First-principles data

Within mBJ, half-Heusler NbIrSn is found to have a hole mass (harmonic mean over directions) of 0.396 m_e. MgHfIrAl (F-43m) was studied in OFR2, where its hole mass (harmonic mean over directions) equals 0.631 m_e. Cs4H4S2TeSe (Cm, No. 8) was studied in LDA (remark: doubtful), where its hole mass (harmonic mean over directions) equals 0.762 m_e. K3SeO4H (P-43m) was studied in LDA, where its hole mass (harmonic mean over directions) equals 2.237 m_e, its shear modulus (Hill average) equals 15.81 GPa, its Young's modulus (Hill average) equals 41.15 GPa, its elastic constant C11 equals 49.52 GPa and its elastic constant C12 equals 26.99 GPa. Pb3Cl3I2Br (R3) was studied in r2SCAN+rVV10, where its hole mass (harmonic mean over directions) equals 0.961 m_e, its highest zone-centre vibration of the computed cell equals 157.6 cm⁻¹ and its energy of mixing from PbClI and PbClBr in the P3m1 structure equals 2.151 meV/atom. Within PBEsol, KGaGeBrCl5 (P1, No. 1) (remark: doubtful) is found to have a hole mass (harmonic mean over directions) of 3.471 m_e. MgAgVO4 (I-4, No. 82) was studied in mBJ (remark: doubtful), where its hole mass (harmonic mean over directions) equals 2.983 m_e. Ga5BN6 (P3m1, No. 156) was studied in GAM, where its hole mass (harmonic mean over directions) equals 0.560 m_e. Within LDA, ordered Cs0.5Na0.5MgAs (P4mm, No. 99) is found to have a hole mass (harmonic mean over directions) of 0.545 m_e, a shear modulus (Hill average) of 12.01 GPa, a Young's modulus (Hill average) of 30.91 GPa, an elastic constant C11 of 68.18 GPa and an elastic constant C12 of 5.14 GPa. CsBiS2 (R3m, No. 160) was studied in r2SCAN, where its hole mass (harmonic mean over directions) equals 1.635 m_e. ScAsO4 (P21/c, No. 14) was studied in r2SCAN, where its hole mass (harmonic mean over directions) equals 2.068 m_e, its shear modulus (Hill average) equals 120.8 GPa, its Young's modulus (Hill average) equals 303.5 GPa, its Poisson's ratio (Hill average) equals 0.256 and its longitudinal speed of sound in a polycrystal equals 8.686 km/s. NaLiSeO4 (I-4, No. 82) was studied in PBEsol (remark: doubtful), where its hole mass (harmonic mean over directions) equals 7.530 m_e. AgInSnO4 (I-4, No. 82) was studied in r2SCAN, where its hole mass (harmonic mean over directions) equals 3.548 m_e. Sb2GaN2As (P3m1, No. 156) was studied in HSE06 (remark: doubtful), where its hole mass (harmonic mean over directions) equals 0.456 m_e. Within r2SCAN, ordered Mg0.5Zn0.5Ga2O4 (R3m, No. 160) (remark: doubtful) is found to have a hole mass (harmonic mean over directions) of 2.155 m_e. In2Al4AsPSb4 (Cm, No. 8) was studied in HISS+SOC, where its hole mass (harmonic mean over directions) equals 0.163 m_e. CsYSeTe (R3m) was studied in r2SCAN (remark: doubtful), where its hole mass (harmonic mean over directions) equals 0.494 m_e. Within r2SCAN, Hf2Pt2GaSb (I-42d, No. 122) is found to have a hole mass (harmonic mean over directions) of 0.395 m_e. Ba4PbTe5 (I4/mmm, No. 139) was studied in r2SCAN, where its hole mass (harmonic mean over directions) equals 0.478 m_e. Within GAM, CsLi2AsBr6 (R-3, No. 148) is found to have a hole mass (harmonic mean over directions) of 2.294 m_e. MgMoO4 (Cmcm, No. 63) was studied in optPBE-vdW, where its hole mass (harmonic mean over directions) equals 1.458 m_e, its shear modulus (Hill average) equals 41.34 GPa, its Young's modulus (Hill average) equals 101.5 GPa, its Poisson's ratio (Hill average) equals 0.227 and its longitudinal speed of sound in a polycrystal equals 5.556 km/s. Within PBEsol, Sr3Sc2Li2O5Se2 (I4/mmm, No. 139) is found to have a hole mass (harmonic mean over directions) of 0.769 m_e, a shear modulus (Hill average) of 48.47 GPa, a Young's modulus (Hill average) of 120.5 GPa, an elastic constant C11 of 163.1 GPa and an elastic constant C12 of 79.30 GPa. Within TASK, AlB3SbAs3 (Pm, No. 6) is found to have a hole mass (harmonic mean over directions) of 0.252 m_e. Within PBEsol, ordered Cs0.2K0.2Na0.6H (Cm, No. 8) is found to have a hole mass (harmonic mean over directions) of 1.218 m_e and a highest zone-centre vibration of the computed cell of 829.4 cm⁻¹. Sr2MgS3 (P-3m1, No. 164) was studied in mBEEF, where its hole mass (harmonic mean over directions) equals 0.619 m_e. Within PBEsol, Sc6InN7 (R-3) is found to have a hole mass (harmonic mean over directions) of 0.441 m_e, a shear modulus (Hill average) of 148.4 GPa, a Young's modulus (Hill average) of 359.5 GPa, an elastic constant C11 of 412.1 GPa and an elastic constant C12 of 109.9 GPa. K2CaMgF6 (Fm-3m, No. 225) was studied in LDA (remark: doubtful), where its hole mass (harmonic mean over directions) equals 3.016 m_e. LiRuF6 (P312, No. 149) was studied in r2SCAN (remark: doubtful), where its hole mass (harmonic mean over directions) equals 4.710 m_e. Within PBEsol, Na2LaBiSeS3 (Pm, No. 6) is found to have a hole mass (harmonic mean over directions) of 0.520 m_e, a shear modulus (Hill average) of 23.58 GPa, a Young's modulus (Hill average) of 59.24 GPa, a highest zone-centre vibration of the computed cell of 243.0 cm⁻¹, an energy of mixing from Na2LaBiS4 and Na2LaBiSe4 in the P2/m structure of 9.737 meV/atom and a Poisson's ratio (Hill average) of 0.256. Within r2SCAN+D4, Cd5MgSe3Te3 (P3m1, No. 156) is found to have a hole mass (harmonic mean over directions) of 0.306 m_e. Within r2SCAN, Cd3SSeTe (Imm2, No. 44) is found to have a hole mass (harmonic mean over directions) of 0.251 m_e. ordered Cs2AuP0.5Sb0.5 (Amm2, No. 38) was studied in PBEsol, where its hole mass (harmonic mean over directions) equals 0.846 m_e, its shear modulus (Hill average) equals 5.33 GPa, its Young's modulus (Hill average) equals 14.46 GPa, its Poisson's ratio (Hill average) equals 0.357 and its longitudinal speed of sound in a polycrystal equals 1.988 km/s.